DFT results

Compound & Symmetry & Functional & Electron effective mass m* [m₀] \\
\hline
Ni2 O6 Sn1 Zr1 & R3, rhombohedral & r2SCAN+U & 0.58 \\
C$_{15}$H$_{12}$O$_2$S & P$\bar{1}$, triclinic & r2SCAN+rVV10 & 6.40 \\
C$_{17}$H$_{15}$N$_3$S$_2$ & P$\bar{1}$, triclinic & r2SCAN+rVV10 & 5.00 \\
Cl8 Mg1 Pb2 Sr1 & P2/m, monoclinic & r2SCAN+rVV10 & 0.81 \\
K2 O4 Ta1 Tl1 & Fmm2, orthorhombic & r²SCAN & 2.30 \\
Cl1 I2 Pb1 Tl1 & Cmcm, orthorhombic & r2SCAN+rVV10 & 0.46 \\
Ac1 Cs1 Se2 & R$\bar{3}$m, rhombohedral & r2SCAN+rVV10 & 0.52 \\
Cr1 H6 K1 Na2 & P2$_1$/c, monoclinic & r²SCAN & 0.75 \\
Cu3 La8 O16 & P1, triclinic & r²SCAN & 2.60 \\
Hf2 N2 O1 & P1, triclinic & r²SCAN & 0.69 \\
H9 Mn1 Na2 & P$\bar{6}$2m, hexagonal & r²SCAN & 3.60 \\
ordered NbSI$_{0.5}$Cl$_{0.5}$ & Imm2, orthorhombic & r²SCAN & 1.60 \\